Computed values

When monoclinic Mn₃SiO₈ in #15 is calculated with r²SCAN+U, the volume is 8.8 Å³ per atom.
We ran r2SCAN on tetragonal Cr₂Nb₈O₇ in #139 and found that its volume is 12.5 Å³ per atom.